DFT results

Within r2SCAN+U, Zn2Ni11O13 (space group Immm, No. 71) is found to have an n-type DOS effective mass of 0.31 mₑ, an effective density of states in the conduction band at 300 K of 4.4e+18 per cm³, an energy distance to the next-lowest conduction band with the same spin orientation of 0.41 eV, a hole effective mass of 2.7 mₑ, a m*_DOS,h of 6.1 mₑ and a valence band effective density of states Nv at 300 K of 3.8e+20 per cm³. Cs2AgNpI6 (space group P-3m1, No. 164) was studied in r2SCAN+rVV10, where its n-type DOS effective mass equals 13 mₑ, its effective density of states in the conduction band at 300 K equals 1.2e+21 per cm³, its energy distance to the next-lowest conduction band with the same spin orientation equals 0.01 eV, its spin splitting between the conduction band edges equals 0.50 eV, its hole effective mass equals 27 mₑ and its m*_DOS,h equals 11 mₑ.